First-principles data

Calculations on the gas-phase reaction SiH2(NH2Me) → SiH2 + MeNH2 with PBE0-D3(BJ) yield a Si-N distance to the leaving ligand in the reactant of 2.013 Å, a total Wiberg-Mayer bond order to the leaving ligand of 0.57, a relaxed force constant of the bond that breaks of 127 N/m, a Bader charge on the leaving ligand in the reactant of 0.03 e and an electronic dissociation energy to unrelaxed fragments of 157 kJ/mol.
With PBEsol ΔSCF on r2SCAN geometries, we obtain for an O atom (bonded to 3 Hf at 2.04 to 2.08 Å; 3.8 Å into the monoclinic HfO2(010) from the electrode's outer plane) in a stack of monoclinic HfO2(010) between Pt(111) electrodes (remark: atoms' shifts narrowly missed their lab check; one small model of the interface; the shift's zero is unsure by a few tenths of an eV) a core-level O 1s binding-energy shift (relative to the mean line 3 to 5.5 Å from the metal in the monoclinic HfO2(010)) of -0.29 eV, an initial-state part of the O 1s shift (relative to the mean line 3 to 5.5 Å from the metal in the monoclinic HfO2(010)) of -0.28 eV and a final-state (screening) part of the O 1s shift (relative to the mean line 3 to 5.5 Å from the metal in the monoclinic HfO2(010)) of -0.01 eV.
Calculations on a freestanding (101)-oriented ZrO2 thin film 8 cation layers thick, cut from the ferroelectric orthorhombic Pca2_1 phase (polar c axis, coverage of 4 H2O per 37 Å² on each face) with r2SCAN+rVV10 (remark: not checked against measurements; it may have no barrier to the lower form; only metastable) yield a spacing between cation layers 7 and 8 (counted from the polarization's positive face) of 1.866 Å.
With rev-vdW-DF2, we obtain for atomic O on the Si-terminated WSi2(112) surface (tetragonal phase) (remark: the surface itself rearranges) a shortest bond from adsorbate O to surface Si of 1.71 Å.
With r2SCAN+rVV10//rev-vdW-DF2, we obtain for CH3N(CH)CCHN(CH2)CH2* dissociation to CH3N(C)CCHN(CH2)CH2* + H* on Ni-terminated δ-Ni2Si(100) (cell axes ordered b < a < c) (remark: the same calculation in rev-vdW-DF2 missed its lab check) an activation barrier from the adsorbed reactant of 0.80 eV.
Calculations on H2 adsorbed on a full inhibitor layer of acetic acid (bound by AcOH + OH* → C2H3O2* + H2O; 5.7 per nm²) on wurtzite CoO(0001) with 5.7 bridging OH per nm² (a model of native cobalt oxide) (1.40 nm² supercell, gas pressure 10 Pa) with transition-state theory on rev-vdW-DF2//r2SCAN+rVV10 (remark: r2SCAN+rVV10 missed its lab check on layers' densities and losses; this method nearly closes the oxide's gap) yield a log10 of the equilibrium fractional coverage by the intact molecule, ignoring reactions (250 °C) of -8.4.
With PBE0-D3(BJ)//ωB97X-D3(BJ), we obtain for the prereaction complex for gas-phase formation of RhHCl3I from RhCl3 and HI by oxidative addition (OA) (multiplicity: singlet) (remark: not checked against measurements; a ground state's spin is unsure) an enthalpy at 298 K relative to the separated reactants of -56.5 kJ/mol.
Calculations on an O atom (bonded to 4 In at 2.10 to 2.36 Å) in amorphous indium gallium zinc oxide with an atomic ratio of In:Ga:Zn = 5:1:3 (pristine, quenched model 3) with HSE06 on r2SCAN geometries (remark: such values missed their lab check; a learned potential made the glass) yield a quadrupole coupling C_Q of ¹⁷O of 2.95 MHz.
Calculations on gaseous SiF(NH2)2 (name: diamidofluorosilicon) with ωB97X-D3(BJ) yield a zero-point energy of 1.505 eV, a lowest harmonic wavenumber of 222 cm-1 and a highest harmonic wavenumber of 3713 cm-1.
Calculations on an Au interstitial defect in α-quartz SiO2 (P3_221, No. 154) (total magnetic moment 1 μB for q = 0 and 0 μB for q = -1, metastable configuration at q = -1) with HISS (remark: one charge is never the lowest (negative U); such barriers missed their lab check, and real ones can be far lower) yield a classical capture barrier from the configuration-coordinate curves (electron capture at charge 0) of 0.49 eV and a Marcus capture barrier (electron capture at charge 0) of 0.61 eV.
Calculations on the gas-phase reaction SeMe(NEt2) → SeMe + NEt2 with PBE0-D3(BJ) yield a Se-N distance to the leaving ligand in the reactant of 1.847 Å, a total Wiberg-Mayer bond order to the leaving ligand of 0.95, a relaxed force constant of the bond that breaks of 271 N/m, a Bader charge on the leaving ligand in the reactant of -0.34 e and an electronic dissociation energy to unrelaxed fragments of 223 kJ/mol.
With ωB97M-V//r2SCAN+rVV10, we obtain for the reaction O-Ti(OiPr)3* + H2O → O-Ti(OH)(OiPr)2* + iPrOH (co-reactant's ligand exchange; following O-H* + Ti(OiPr)4 → O-Ti(OiPr)3* + iPrOH; the grafted Ti is bonded to one O and one OH of the surface) on amorphous InGaZnO4 with 6.9 OH per nm² (1.16 nm² cell) (remark: not checked against measurements; one patch of a glass that a learned potential made) an adsorption energy before reaction (negative if bound) of -0.93 eV, a reaction energy (from the separated reactants to the separated products) of 0.14 eV, a reaction energy (from the separated reactants to the separated products, at the best site found) of 0.08 eV, a reaction energy (from the separated reactants to the adsorbed products, before desorption) of -0.41 eV and a desorption energy of the gaseous product of 0.56 eV.
With rev-vdW-DF2, we obtain for EtCOOH adsorbed on bare NiSi(010), in the setting Pnma, whose b is the shortest axis (not dissociated, surface concentration 0.89E14 cm-2) (remark: the thin slab distorts; the surface is metastable, as it has a lower form; at best metastable, as a reacted form is lower in r2SCAN+rVV10; a bond of the surface opens) a shortest bond from adsorbate O to surface Si of 1.71 Å.
With ωB97M-V//r2SCAN+rVV10, we obtain for the etch step *Hf + *OH + HF(g) + H2O(g) → *Hf-F + H2O(g) + H2O(g) (HF turning OH into H2O, with H2O as the proton's relay) on hydroxylated monoclinic HfO2(-111), with 2.3 terminal OH, 2.3 bridging OH and 2.3 H2O per nm² (1.31 nm² cell) (remark: not checked against measurements; a better way to the gas may need less; no saddle was found; the barrier from the intact adsorbed state is unknown) an overall barrier (largest rise from any state to a later one, desorption included) of 1.85 eV.
Calculations on Ga on Si's site next to a vacancy of C in 4H-SiC (P63mc) (on the hexagonal site of Si and the quasi-cubic site of C, net spin 0 μB at charge +1 and 1 μB at charge 0) with r2SCAN + one-dimensional multiphonon theory with HSE06 coupling (remark: from an extrapolated curve; other routes probably dominate; such values missed their lab check badly, and real capture can be far faster) yield a direct multiphonon capture cross-section at 300 K (electron capture at charge +1) of 5.4e-18 cm².
With ωB97M-V//ωB97X-D3(BJ), we obtain for the gas-phase dissociation CoCp(CNMe)⁻ → Co(CNMe)⁻ + Cp (CNMe: methyl isocyanide) (remark: not checked against measurements; the double hybrid and the other functionals disagree; spin-contaminated; a ground state's spin is unsure) a dissociation energy at 0 K of 3.95 eV.